Simulation summary

- gamma-NaAlO2: DFT-r2SCAN ion-clamped dielectric constant (r²SCAN) 2.48
- Sr2CoH5 (I4mm): DFT-r2SCAN ion-clamped dielectric constant (r²SCAN) 8.68
- high-temperature hexagonal BaAl2O4: DFT-r2SCAN ion-clamped dielectric constant (r²SCAN) 2.86
- CsLaS2 (R-3m, No. 166): DFT-r2SCAN ion-clamped dielectric constant (r²SCAN) 4.44